{"compound": "La2O3", "space_group": "P-3m1", "system": "A-type structure, in shear on (11-20) along [0001], other stresses relaxed", "method": "r2SCAN", "remark": "the indices depend on the axes' setting, which may be turned 180° about c from the usual one", "initial shear modulus [GPa]": 40}
{"compound": "Ta", "space_group": "Im-3m", "system": "in shear on (112) along [-1-11], other stresses relaxed", "method": "r2SCAN", "initial shear modulus [GPa]": 57}
{"compound": "Ir", "space_group": "Fm-3m", "system": "in shear on (001) along [100], other stresses relaxed", "method": "r2SCAN", "initial shear modulus [GPa]": 278}
{"compound": "Si2W", "space_group": "I4/mmm", "system": "C11b structure, in shear on (010) along [100], other stresses relaxed", "method": "r2SCAN", "initial shear modulus [GPa]": 219}
{"compound": "AsB", "space_group": "F-43m", "system": "in shear on (111) along [11-2], other stresses relaxed", "method": "r2SCAN", "initial shear modulus [GPa]": 123}
{"compound": "RuAl", "space_group": "Pm-3m", "system": "in shear on (112) along [11-1], other stresses relaxed", "method": "r2SCAN", "initial shear modulus [GPa]": 103}
{"compound": "Rh", "space_group": "Fm-3m", "system": "in shear on (111) along [11-2], other stresses relaxed", "method": "r2SCAN", "initial shear modulus [GPa]": 144}